First-principles data

1. Al2BNAsP (Cm): r²SCAN energy relative to the composition-weighted average of Al2BNP2 and Al2BNAs2 in their Cm forms -4.913 meV per atom
2. KLiPdCl6 (P312): r²SCAN average volume per atom 26.8 A^3/atom
3. Co3AlSi5 (1 1 0) (C2/c), t_film = 9.7 Å: r²SCAN+rVV10 electronic density of states near the Fermi level (within about 0.2 eV) 0.543 states/eV per atom
4. Cu3Si (Pm-3m): r²SCAN computed band gap 0.00 eV
5. Zr3Ga5 (Cmcm): r²SCAN cell parameter a 8.864 Å, b-axis lattice constant 7.099 Å, c-axis lattice parameter 9.020 Å
6. Sc2ZrIn, slab cut parallel to the (100) plane, film thickness ca. 13 Å, Miller indices {110} in the underlying tetragonal lattice, Ti substitution at the outermost Sc positions: PBEsol average nearest-neighbor distance 2.968 Å, distance between the outermost atomic planes 10.89 Å, nearest-neighbour distance from a substitution site to the rest of the slab 2.856 Å
7. NiVO4 (C2/c): r²SCAN average volume per atom 11.0 A^3/atom
8. ordered In0.5Ga0.5O (10-10) (R-3m), t_film = 3.5 Å: LDA (remark: doubtful: it includes the strain energy of another functional's geometry) surface energy 1.37 J/m²